Computed values

rubidium hexafluoroarsenate(V) (R3̄)
functional: PBE0
theoretical smallest direct gap: 8.081 eV

GaAl₂PAs₂ (I4̄m2), +3% (001) biaxial strain
functional: GW (G0W0@PBE)
theoretical smallest direct gap: 1.633 eV

rhombohedral silver bismuth diselenide (R3̄m), under uniaxial strain of -1.5% in the [0001] direction
functional: HSE06@PBE
theoretical smallest direct gap: 1.236 eV

NaMgAs (P4/nmm), +1.2% biaxial strain in the (001) plane
functional: DFT-LDA
theoretical smallest direct gap: 0.760 eV